Computed values

r2SCAN meta-GGA predicts that Sc3MnCo4Ru4Al4(111) surface (space group #215) has a surface energy σ of 2.0 J m⁻². DFT (PBEsol) predicts that Y4AsSe3(20-23) surface (space group #194) has a surface energy σ of 1.0 J m⁻².